Simulation summary

InGaZnO4 (IGZO) (P2/m, No. 10), (H_i–Zn_Ga) defect complex, Ga and Zn ordered in rows, charge +1, spin 1/2, about C1 symmetry, nucleus: H with 1 O at 0.97 Å, part of the defect, 3.55 Å from the atom with the most spin / DD-PBE0 on HSE06 geometries / isotropic ¹H hyperfine coupling a -0.01 MHz / axial ¹H hyperfine coupling b (A∥ = a + 2b) 1.33 MHz / net spin on the atom (in its Voronoi cell) 0.000 electrons
wurtzite AlN (P63mc), Ir on Al's site, charge +2 / r2SCAN / distance from Ir to N (the 3 nearest N) 1.93 Å / stretching force constant between Ir and N (the 3 nearest N) 15.5 eV/Å² / distance from Ir to N (the 4th nearest N) 2.04 Å / stretching force constant between Ir and N (the 4th nearest N) 9.1 eV/Å²
adsorbate-free β-Ga2O3(010), reaction Ga* + 3 HCl(g) + PMe3(g) → Ga vacancy holding 3 H + GaCl3(PMe3)(g) at a top Ga atom (originally bonded to 3 O), cell area 1.37 nm² / rev-vdW-DF2//r²SCAN+rVV10 (remark: not checked against measurements; the surface is metastable, as it has a lower form) / overall reaction energy per atom removed -5.21 eV
the reaction Si2Cl6* → SiCl2SiCl3* + Cl* on Ni/Si-terminated NiSi(111) precovered with 2.6 Si per nm², 1.16 nm² cell / harmonic transition-state theory on r²SCAN+rVV10//rev-vdW-DF2 (remark: the same calculation in rev-vdW-DF2 missed its lab check on clean surfaces' barriers) / log10 of the forward rate constant in s⁻¹ (200 °C) 6.7 / log10 of the forward rate constant in s⁻¹ (300 °C) 7.7 / log10 of the forward rate constant in s⁻¹ (400 °C) 8.3 / log10 of the backward rate constant in s⁻¹ (300 °C, per site at unit coverages) -1.6 / log10 of the reaction probability per collision from the gas (300 °C) -4.9
amorphous In-Ga-Zn-O (In:Ga:Zn = 2:1:1), Ga atom (with a share of the trapped electrons; neighbours O at 1.86, 1.91 and 1.97 Å; nearest metal Ga at 2.63 Å; 1.52 Å from the defect) at an O vacancy (charge 0; the missing O was bonded to 2 Ga and 1 Zn; nearest metals Ga at 1.4 Å, Ga at 1.5 Å, Zn at 2.1 Å, Ga at 2.8 Å and Ga at 3.7 Å) / r2SCAN (remark: not checked against measurements; a learned potential made the glass; with the core hole its sign may differ) / initial-state Ga 1s binding-energy shift (relative to its element's mean in the defect-free film) 0.28 eV / initial-state Ga 1s binding-energy shift (relative to the same atom without the defect) 0.17 eV
amorphous In-Ga-Zn oxide (In:Ga:Zn = 4:2:3), Ga atom (neighbours O at 1.82, 1.87 and 1.89 Å; H at 1.58 Å; nearest metal Zn at 3.20 Å; 1.58 Å from the defect) at an O vacancy holding one H (charge -1; as H on metal; the missing O was bonded to 1 In, 1 Ga and 2 Zn; nearest metals In at 1.4 Å, In at 2.1 Å, In at 2.1 Å, Zn at 3.0 Å and Ga at 3.4 Å) / r²SCAN ΔSCF (remark: not checked against measurements; a learned potential made the glass; metals trap two of the electrons, and in HSE06 such forms are almost never as stable as charge +1; without the cell's charged background, about 0.2 eV higher per unit of positive charge) / core-level Ga 2p binding-energy shift (relative to its element's mean in the defect-free film) 0.21 eV
gaseous GeMeBr2⁺, singlet, cation of: dibromo(methyl)germanium / ωB97X-D3(BJ) / Hirshfeld charge on the Ge atom 0.60 e / Hirshfeld charge on the methyl ligand 0.16 e / Hirshfeld charge on each Br atom 0.12 e
GaN (space group P63mc) with 2.08% Be occupancy of the Ga sites (9.2×10²⁰ Be atoms per cm³), periodic dopants in charge state q = 0, undoped lattice parameters from r2SCAN, w/o SOC / HSE06 on r²SCAN geometries (remark: not checked against measurements) / number of free holes per dopant 1 / calculated band gap of the undoped host 3.197 eV
CH3CH2OH* + Cl* -> CH3CH2O* + HCl* on Ru (0001) / RPBE//rev-vdW-DF2 / activation barrier from the separately adsorbed reactants 1.83 eV
Zn(Me-amd)(C2H5) adsorbed on Ir(111), Me-amd: N,N'-dimethylacetamidinate / r²SCAN+rVV10//rev-vdW-DF2 (remark: the same calculation in rev-vdW-DF2 missed its lab check) / adsorption energy (negative if bound) -3.61 eV / formation energy (against Zn(s), CH4(g), NH3(g) and H2(g)) 3.90 eV
gas-phase reaction MgCpH → MgCp + H / ωB97M-V//PBE0-D3(BJ) (remark: not checked against measurements) / bond dissociation enthalpy at 298 K 309.3 kJ/mol / Gibbs energy of reaction at 298 K and 1 bar 277 kJ/mol / Gibbs energy of reaction at 500 K and 1 bar 254 kJ/mol / Gibbs energy of reaction at 700 K and 1 bar 231 kJ/mol
aqueous SiF3-OSi(OH)F2 + F⁻ reaction (Si–O cleavage, SiO2 cluster model), associative pathway, 3 additional explicit waters, etchant concentration 1 mol/L / r²SCAN-D4/SMD//B3LYP-D4 (remark: this method missed its lab check; the vibrations don't confirm a saddle) / Gibbs energy of the fourth transition state relative to the separated reactants (Si-O breaks, 25 °C) -23.7 kJ/mol
LuNiGe (Pnma, No. 62), r2SCAN-relaxed structure, b < a < c / r²SCAN + SOC / mean Fermi velocity 4.67 ×10⁵ m/s
Hf0.5Zr0.5O2:Ho (Pca2₁, 6.25% cation-site substitution, 1.56% of O sites vacant for charge balance), zero external stress, one Hf15Zr15Ho2O63 SQS supercell, one domain, index 1 for the long axis and 3 for the polar axis, pointing along P relative to fluorite / r2SCAN (remark: not checked against measurements) / piezoelectric constant e33 -1.26 C/m² / piezoelectric constant e31 -1.54 C/m² / piezoelectric constant e32 -1.56 C/m² / piezoelectric constant e15 -0.24 C/m² / piezoelectric constant e24 0.65 C/m²
gas-phase dissociative ionization e⁻ + InH3(NCMe) → InH3⁺ (as loosely held pieces) + MeCN + 2 e⁻, NCMe: acetonitrile / PBE0-D3(BJ)//ωB97X-D3(BJ) (remark: not checked against measurements) / thermochemical threshold energy at 0 K 9.99 eV
amorphous SiO2, reaction Si-O + H2O → Si-OH + H-O of one molecule with one Si-O bond, at one 1.63 Å bond picked for a low transition state, with the attacked Si bonded to 4 O, and the leaving O to 2 Si at an angle of 117° to the bond / r²SCAN+rVV10 (remark: this method missed its lab check on reaction energies; a learned potential made the glass; the attacked bond doesn't fully break) / reaction energy (from the free gas and the empty glass, negative if favourable) -0.23 eV
a-In2O3, In atom (bonded to 5 O; 3.65 Å from the defect) at an O vacancy (charge +2; the missing O was bonded to 3 In; nearest metals In at 2.1 Å, In at 2.1 Å, In at 2.3 Å, In at 3.5 Å and In at 3.6 Å) / LAK on r²SCAN geometries (remark: such values missed their lab check, which had only other elements; a learned potential made the glass; includes a lasting rearrangement of the glass) / quadrupole coupling C_Q of ¹¹⁵In -261 MHz
HfF4 on an initially clean (100) surface of TiN, 0.86 intact molecules per nm² / vdW-DF2 (remark: the same calculation in r2SCAN+rVV10 missed its lab check) / adsorption energy (negative if bound) -2.40 eV
N replacing C in the Ti3AlC(001)/m-HfO2(001)/Ti3AlC(001) MIM stack, electrode site coordinated to 6 Ti, 2.1 Å in from interface 1, density per area 7.5×10¹³ cm⁻² / r2SCAN (remark: one site in one model) / length of the N atom's shortest bond, to Ti 2 Å / Bader charge of the N atom -2.00 e
the first transition state in the aqueous cleavage of the Si-H bond of Si(OSiH3)(SiH3)(OH)-H (a cluster model of silicon with oxygen) by HF2⁻, 3 further explicit waters, etchant at 1 mol/L, associative path; at this point: Si-F forms / ωB97M-V/SMD//B3LYP-D4 / Si-H Wiberg bond order (bond to the leaving group) 0.86 / intrinsic atomic orbital charge on the central Si 1.24 e / intrinsic atomic orbital charge on the leaving H -0.21 e / Si-F Wiberg bond order (forming bond) 0.17
SnS-type SnTe monolayer, in a form with no polar shift, on its own relaxed lattice / r²SCAN+rVV10 (remark: not checked against measurements) / energy relative to the polar form 8.18 meV per 4-atom cell
C (Fd-3m), Ce on C's site, neutral, 1e20 defects/cm³, 300 K, relaxation-time approximation / PBEsol (partly with r²SCAN force constants) + T-matrix and Boltzmann transport (remark: the same calculation in r2SCAN missed its lab check; from a small supercell, whose images affect the defect strongly) / phonon frequency (below which 50% of the heat is carried) 12 THz / phonon mean free path (below which 50% of the heat is carried) 120 nm
B substituting for one Mo atom at a depth of 1.2 Å in Si-terminated hexagonal MoSi2(10-11), B does not stay on-site when relaxed / r²SCAN+rVV10 on rescaled rev-vdW-DF2 geometries (remark: the same calculation in rev-vdW-DF2 missed its lab check on pure metals; a host atom moved far off its site; metastable, as the impurity lies lower away from the site) / substitution energy (B taken from gaseous BH3 minus 3/2 H2, Mo returned to solid Mo) 1.92 eV
YPd2Al (P63/mmc, No. 194), r2SCAN-relaxed structure / HSE06 / ballistic conductance per area (across the (0001) plane) 0.505 ×10¹⁵ S/m² / ballistic conductance per area (across the (10-10) plane) 0.713 ×10¹⁵ S/m² / ballistic conductance per area (across the (11-20) plane) 0.689 ×10¹⁵ S/m² / ballistic conductance per area (across the (10-11) plane) 0.697 ×10¹⁵ S/m²
Si-Ge bond breaking by H2O in the water-solvated Si(GeH3)F2-GeH3 cluster model of SiGe, pure water, 3 explicit water molecules added, via the associative pathway / r²SCAN-D4/SMD//B3LYP-D4 (remark: this method missed its lab check; ωB97M-V's barriers for Ge and SiGe are far above those from measured etch rates) / Gibbs energy barrier at 25 °C (largest rise from the reactants or any minimum reached first) 56.5 kJ/mol / log10 of the Eyring rate per bond in s⁻¹ (25 °C, in pure water) 2.9
Mo3Al (Pm-3n, No. 223), point defect Ni_Mo / RPBE + defect scattering theory (remark: not checked against measurements) / residual resistivity in the dilute limit 55.9 μΩ cm per at.%
amorphous In-Ga-Zn-O (In:Ga:Zn = 3:2:1), In atom (bonded to 5 O; 2.49 Å from the defect) at interstitial H (charge -1; as H on metal; nearest metals Ga at 1.8 Å, In at 2.0 Å, Zn at 2.4 Å, In at 2.5 Å and Ga at 2.8 Å) / r2SCAN (remark: not checked against measurements; a learned potential made the glass; usually not the lowest form at this charge; includes a lasting rearrangement of the glass; without the cell's charged background, about 0.2 eV higher per unit of positive charge; with the core hole its sign may differ) / initial-state In 1s binding-energy shift (relative to its element's mean in the defect-free film) 0.20 eV / initial-state In 1s binding-energy shift (relative to the same atom without the defect) -0.10 eV
wurtzite gallium nitride, point defect N_Ga, charge 0, C3v symmetry, local vibrational mode: the 3rd highest of 4 found about its light atoms, 2-fold degenerate, in a phonon gap / r2SCAN (remark: the structure may be metastable in r2SCAN; further local modes may be missing; may depend on the cell's size and k-points) / share of the mode's kinetic energy (on the defect's N) 0.28 / share of the mode's kinetic energy (on an N 1.55 Å from the defect's N, the highest in share of 3 such) 0.26 / share of the mode's kinetic energy (on an N 1.55 Å from the defect's N, the 2nd highest in share of 3 such) 0.20 / share of the mode's kinetic energy (on an N 1.55 Å from the defect's N, the 3rd highest in share of 3 such) 0.17
HN(CH3)2 adsorbed on Co(0001) / RPBE//rev-vdW-DF2 (remark: the same calculation in rev-vdW-DF2 missed its lab check) / adsorption energy (negative if bound) -0.21 eV / formation energy (against CH4(g), NH3(g) and H2(g)) 1.98 eV
homogeneous gas-phase protolytic reaction between BCl3 and HN(CH3)2 producing BCl2N(CH3)2 and HCl / PW6B95-D3(BJ)//ωB97X-D3(BJ) / reaction enthalpy at 298 K -66.7 kJ/mol
free-standing Janus WSSe ML (2H) containing F at one S site / dielectric-dependent range-separated hybrid r²SCAN (remark: such values missed their lab check) / transition level above valence band (+1/0) 1.41 eV / transition level below conduction band (+1/0) 1.35 eV / transition level relative to the vacuum level (+1/0) -4.70 eV / transition level above valence band (0/-1) 2.48 eV / transition level below conduction band (0/-1) 0.28 eV / transition level relative to the vacuum level (0/-1) -3.63 eV
amorphous InZnO_x (In/Zn = 5/1), In atom (neighbours O at 2.10, 2.13, 2.25, 2.32 and 2.38 Å; nearest metal In at 3.32 Å; 4.0 Å from the defect) at an O vacancy (charge +2; the missing O was bonded to 4 In; nearest metals In at 2.1 Å, In at 2.2 Å, In at 2.3 Å, In at 2.3 Å and In at 3.4 Å) / HSE06 on r²SCAN geometries (remark: such values missed their lab check, which had only other elements; a learned potential made the glass; includes a lasting rearrangement of the glass) / quadrupole coupling C_Q of ¹¹⁵In -246 MHz / field-gradient asymmetry η 0.61